r2SCAN run on In₅Ge [Cmmm, orthorhombic] finished: length of lattice vector a = 5.361 Å, b-axis length = 16.43 Å, cell parameter along the c axis = 3.438 Å, ρ_calc = 7.094 g/cm3, average nearest-neighbour interatomic distance = 3.084 Å, shortest interatomic distance = 2.945 Å
r2SCAN run on spinel magnesium orthosilicate, scandium atom occupying a magnesium lattice site (Sc_Mg), 1 out of 8 finished: length of lattice vector a = 8.143 Å, average distance from the dopant site to its 6 nearest neighbors = 2.153 Å, ΔV_atom/V_atom = 3.067 %
r2SCAN run on Al₆CuTi [P4/mmm, tetragonal], tungsten atom occupying a titanium lattice site (W_Ti), 1 out of 4 finished: length of lattice vector a = 3.885 Å, cell parameter along the c axis = 7.979 Å, average distance from the dopant site to its 12 nearest neighbors = 2.769 Å, ΔV_atom/V_atom = -0.467 %
r2SCAN run on Ba2PdAu3Zn4 [P-4m2], Hg substituting for Au (4-fold site), 1 in 12 finished: length of lattice vector a = 4.662 Å, cell parameter along the c axis = 10.28 Å, average distance from the dopant site to its 4 nearest neighbors = 2.673 Å, ΔV_atom/V_atom = 0.570 %